Q: What does DFT-PBEsol give for substitutional gallium on the aluminum site (next to 6 Al and 6 Rh) in Rh2Al5 (#194) (1 out of 20)?
A: The density of states within about 0.4 eV of the Fermi level is 0.179 states/eV per atom.

Q: What does DFT-r2SCAN give for the (110) surface of Hf5CoZn4 (#123) (thickness t = 9.1 Å)?
A: The density of states within about 0.2 eV of the Fermi level is 0.795 states/eV per atom.